According to r²SCAN, Ba3Ag2In (Cmmm) has a volume of 35.7 Å³/atom.
At the r²SCAN level, Cu9Se8 (P1) shows a volume of 19.5 Å³/atom.
According to r²SCAN, Y3In4 (R-3) has a volume of 26.2 Å³/atom.
According to r²SCAN, Mn2Pd3CuIn2 (R3m) has a volume of 15.9 Å³/atom.